Calculated properties

r2SCAN+rVV10 run on OH-terminated α-cristobalite SiO2(101) with 4.9 OH nm⁻² as single silanols, reaction O-H* + SiMeCl3 → O-SiMeCl2* + HCl (first ligand exchange), cell area 1.63 nm² finished: highest occupied level of the slab relative to the vacuum level before the reaction = -8.31 eV, energy of the slab's lowest unoccupied state relative to the vacuum level before reaction = -1.60 eV, top of the slab's occupied states referenced to vacuum after the step once any gaseous product has left = -8.16 eV, slab LUMO energy relative to vacuum after the reaction step (any gaseous product removed) = -1.46 eV